Simulation summary

At the DFT (r2SCAN) level, an O atom (neighbours Ga at 1.83 Å (which has 4 O), Zn at 1.89 Å (5 O), In at 2.16 Å (5 O); 2.97 Å from the defect) at an O vacancy (charge 0; the missing O was bonded to 2 In and 1 Ga; nearest metals Ga at 1.5 Å, In at 2.4 Å, In at 2.5 Å, Zn at 2.9 Å and Ga at 2.9 Å) in non-crystalline In–Ga–Zn oxide with [In]:[Ga]:[Zn] = 2:3:1 (remark: such values missed their lab check; a learned potential made the glass; the sign means little, as η is near 1) shows a C_Q(¹⁷O) of 4.40 MHz and an asymmetry parameter η of the electric field gradient tensor of 0.97.
According to HSE06 on r2SCAN geometries, an O atom (bonded to 2 Ga and 1 Zn at 1.81 to 2.01 Å) in amorphous Ga-Zn oxide (Ga:Zn = 5:1) (defect-free, quenched sample 5) (remark: such values missed their lab check; a learned potential made the glass) has a C_Q(¹⁷O) of 5.41 MHz.
According to HSE06 on r2SCAN geometries, an O atom (bonded to 2 Ga and 1 Zn; 2.57 Å from the defect) at an O vacancy (charge 0; the missing O was bonded to 2 Ga and 2 Zn; nearest metals Zn at 2.1 Å, Ga at 2.2 Å, Ga at 2.2 Å, Zn at 2.3 Å and Ga at 3.5 Å) in amorphous Ga-Zn oxide (Ga:Zn = 2:1) (remark: such values missed their lab check; a learned potential made the glass) has a C_Q(¹⁷O) of 5.51 MHz.
At the LAK on r2SCAN geometries level, an O atom (bonded to 4 In; 3.77 Å from the defect) at interstitial H (charge +1; as a hydroxyl; nearest metals In at 2.6 Å, In at 2.6 Å, In at 2.8 Å, Zn at 2.9 Å and Zn at 3.1 Å) in amorphous In-Zn oxide (In:Zn = 1:1) (remark: such values missed their lab check; a learned potential made the glass; the sign means little, as η is near 1) shows a C_Q(¹⁷O) of -2.10 MHz.